| Compound | Method | Remark | Gibbs energy of reaction at 500 K and 1 bar [kJ/mol] | Gibbs energy of reaction at 700 K and 1 bar [kJ/mol] |
|---|---|---|---|---|
| gas-phase reaction GaMe2(NiPr2) → GaHMe2 + iPrN=CMe2 | ωB97M-V//PBE0-D3(BJ) | not checked against measurements | 12 | -27 |